Calculated properties

When AlSb (F-43m) with S on 6.25% of the Sb sites (1.1×10²¹ cm⁻³) (periodic array of neutral dopants, at the undoped r2SCAN+rVV10 lattice, no spin-orbit coupling) is calculated with TASK on r2SCAN geometries (remark: not checked against measurements; dopant states pin the Fermi level, so the carrier count is an estimate), the total magnetization per dopant atom is 0.59 μB, the S magnetic moment is 0.01 μB and the magnetic moment on the ligands of S is 0.10 μB.

We ran LAK on r2SCAN geometries on P-4m2 Si$_3$Ge with 7.5×10²⁰ Mn atoms/cm³ occupying 2.08% of the Si positions (ordered alloy, periodic neutral dopants, site beside 2 Si and 2 Ge, undoped r2SCAN lattice, site symmetry mm2, no SOC) (remark: not checked against measurements; another form is close in energy, and other methods may prefer it; its carriers are neither clearly free nor bound) and found that its total magnetization per dopant atom is 3 μB, its Mn magnetic moment is 3.66 μB and its magnetic moment on the ligands of Mn is -0.45 μB.

When Pb-substituted InP (F-43m, 3.12% Pb occupancy on the In site, 6.1×10²⁰ cm⁻³) (periodic doping, neutral charge state, lattice vectors held at pristine r2SCAN+rVV10 values, SOC off) is calculated with TASK on r2SCAN geometries (remark: not checked against measurements), the total magnetization per dopant atom is 0.97 μB, the Pb magnetic moment is 0.16 μB and the magnetic moment on the ligands of Pb is 0.47 μB.

When Fd-3m Si_(1−x)Mg_x with x = 1.56% (7.7×10²⁰ substitutional Mg atoms per cm³) (periodic dopants in the neutral charge state, lattice vectors of the r2SCAN-relaxed undoped host, spin-orbit effects omitted) is calculated with r²SCAN (remark: not checked against measurements; its carriers are neither clearly free nor bound), the total magnetization per dopant atom is 1.84 μB, the Mg magnetic moment is 0.05 μB and the magnetic moment on the ligands of Mg is 0.36 μB.

When GaN (P63mc) with Sn on 1.39% of the N sites (6.1×10²⁰ cm⁻³) (periodic array of neutral dopants, at the undoped r2SCAN lattice, no spin-orbit coupling) is calculated with r²SCAN (remark: not checked against measurements), the total magnetization per dopant atom is 1 μB, the Sn magnetic moment is 0.29 μB and the magnetic moment on the ligands of Sn is 0.16 μB.

When BAs (F-43m) with 6.25% of the As atoms replaced by O (2.3×10²¹ cm⁻³) (periodically repeated neutral impurities of C$_{2v}$ symmetry, r2SCAN lattice of the pure host, spin-orbit coupling not included) is calculated with r²SCAN (remark: not checked against measurements), the total magnetization per dopant atom is 1 μB, the O magnetic moment is 0.03 μB and the magnetic moment on the ligands of O is 0.40 μB.

We ran r2SCAN on r2SCAN+rVV10 geometries on 2H-WS$_2$:Ge (P63/mmc, [Ge] = 7.7×10²⁰ cm⁻³, 2.08% of S sites) (bulk layered, fixed cell of the undoped crystal (r2SCAN+rVV10), periodic neutral dopants, 3m site, SOC excluded) (remark: not checked against measurements; another form is close in energy, and other methods may prefer it; its carriers are neither clearly free nor bound) and found that its total magnetization per dopant atom is 1.94 μB, its Ge magnetic moment is 0.27 μB and its magnetic moment on the ligands of Ge is 0.73 μB.

When R3m InGaZnO$_4$ with 11.1% of the In atoms replaced by V (1.4×10²¹ cm⁻³) (Ga and Zn separated into different layers, periodic neutral dopants, undoped r2SCAN lattice parameters, site sym. m) is calculated with r²SCAN (remark: not checked against measurements; another form is close in energy, and other methods may prefer it; the relaxation didn't fully converge), the total magnetization per dopant atom is 2 μB, the mean linear eigenstrain of the cell is -0.282 %, the c-axis lattice strain upon cell relaxation is -0.097 %, the lattice strain perpendicular to the c axis upon cell relaxation is -0.374 %, the solute lattice expansion coefficient (linear strain per solute number density) is -2.07 Å³ and the calculated bandgap shift caused solely by the dopants' lattice strain is 0.028 eV.

We ran HSE06 on r2SCAN geometries on 3C-SiC (F-43m) with Cd on 3.12% of the C sites (1.5×10²¹ cm⁻³) (periodic array of neutral dopants, at the undoped r2SCAN lattice, no spin-orbit coupling) (remark: not checked against measurements) and found that its total magnetization per dopant atom is 2 μB, its Cd magnetic moment is 0.44 μB and its magnetic moment on the ligands of Cd is 0.46 μB.

When 2H-MoSe$_2$:I (P63/mmc, [I] = 6.7×10²⁰ cm⁻³, 2.08% of Se sites) (bulk layered structure, periodically repeated neutral impurities, r2SCAN+rVV10 lattice of the pure host, spin-orbit coupling not included) is calculated with HSE06 on r2SCAN+rVV10 geometries (remark: not checked against measurements; unreliable, as the coarse k-mesh may polarize the carriers falsely; its carriers are neither clearly free nor bound), the total magnetization per dopant atom is 1 μB, the I magnetic moment is 0.03 μB and the magnetic moment on the ligands of I is 0.96 μB.

We ran TASK on r2SCAN geometries on Zn2SnO4 (P4122) with Mo on 12.5% of the Zn sites (3.1×10²¹ cm⁻³) (periodic array of neutral dopants, site beside 6 O, at the undoped r2SCAN lattice, no spin-orbit coupling) (remark: not checked against measurements) and found that its total magnetization per dopant atom is 3.01 μB, its Mo magnetic moment is 2.62 μB and its magnetic moment on the ligands of Mo is 0.01 μB.

When AlN:Si (P6_3mc, N_Si = 6.7×10²⁰ cm⁻³, substitutional on 1.39% of the Al sublattice) (periodic neutral doping, host r2SCAN lattice, single mirror plane at the site, without spin-orbit coupling) is calculated with TASK on r2SCAN geometries (remark: not checked against measurements; another form is close in energy, and other methods may prefer it), the total magnetization per dopant atom is 1 μB, the Si magnetic moment is 0.12 μB and the magnetic moment on the ligands of Si is 0.12 μB.

We ran TASK on r2SCAN geometries on GaP (F-43m) with 6.25% of the Ga atoms replaced by C (1.5×10²¹ cm⁻³) (periodic dopants in the neutral charge state, lattice vectors of the r2SCAN-relaxed undoped host, spin-orbit effects omitted) (remark: not checked against measurements) and found that its total magnetization per dopant atom is 0.68 μB, its C magnetic moment is 0.11 μB and its magnetic moment on the ligands of C is 0.16 μB.

When α-phase Ga$_2$O$_3$ (space group R-3c) with 6.25% of the Ga atoms replaced by Nb (2.6×10²¹ cm⁻³) (periodic dopants in the neutral charge state, lattice vectors of the r2SCAN-relaxed undoped host, spin-orbit effects omitted) is calculated with TASK on r2SCAN geometries (remark: not checked against measurements), the total magnetization per dopant atom is 2 μB, the Nb magnetic moment is 1.59 μB and the magnetic moment on the ligands of Nb is -0.04 μB.

We ran r²SCAN on rutile GeO$_2$ (P42/mnm) with Mo at 2.08% of the Ge positions and a dopant density of 7.5 × 10²⁰ /cm³ (periodic dopants in the neutral charge state, lattice vectors of the r2SCAN-relaxed undoped host, spin-orbit effects omitted) (remark: not checked against measurements) and found that its total magnetization per dopant atom is 2 μB, its Mo magnetic moment is 1.66 μB and its magnetic moment on the ligands of Mo is 0.05 μB.

We ran r²SCAN on InGaZnO4 (R3m) with Ce on 11.1% of the Zn sites (1.4×10²¹ cm⁻³) (crystal with Ga and Zn in separate layers, periodic array of neutral dopants, at the undoped r2SCAN lattice, no spin-orbit coupling) (remark: not checked against measurements) and found that its total magnetization per dopant atom is 0.90 μB, its Ce magnetic moment is 0.81 μB and its magnetic moment on the ligands of Ce is -0.03 μB.

When Zr-substituted GaAs (F-43m, 1.56% Zr occupancy on the Ga site, 3.4×10²⁰ cm⁻³) (periodic dopants in the neutral charge state, lattice vectors of the r2SCAN-relaxed undoped host, spin-orbit effects omitted) is calculated with LAK on r2SCAN geometries (remark: not checked against measurements), the total magnetization per dopant atom is 1 μB, the Zr magnetic moment is 0.55 μB and the magnetic moment on the ligands of Zr is -0.06 μB.

When O-substituted AlSb (F-43m, 1.56% O occupancy on the Sb site, 2.7×10²⁰ cm⁻³) (neutral dopants repeated periodically, r2SCAN-rVV10 lattice constants of the undoped host, site symmetry 3m, SOC neglected) is calculated with LAK on r2SCAN geometries (remark: not checked against measurements), the total magnetization per dopant atom is 1 μB, the O magnetic moment is 0.04 μB and the magnetic moment on the ligands of O is 0.17 μB.

When 2H-WSe$_2$:Sn (P63/mmc, [Sn] = 6.7×10²⁰ cm⁻³, 4.17% of W sites) (layered bulk, ordered neutral dopant array, undoped-host r2SCAN+rVV10 cell, -6m2 site, no SOC) is calculated with r2SCAN on r2SCAN+rVV10 geometries (remark: not checked against measurements; another form is close in energy, and other methods may prefer it), the total magnetization per dopant atom is 2 μB, the Sn magnetic moment is 0.01 μB and the magnetic moment on the ligands of Sn is 0.06 μB.

When HfS2 (P-3m1) with P on 2.08% of the S sites (6.2×10²⁰ cm⁻³) (bulk layered structure, periodically repeated neutral impurities, r2SCAN+rVV10 lattice of the pure host, spin-orbit coupling not included) is calculated with HSE06 on r2SCAN+rVV10 geometries (remark: not checked against measurements), the total magnetization per dopant atom is 1 μB, the P magnetic moment is 0.33 μB and the magnetic moment on the ligands of P is 0.04 μB.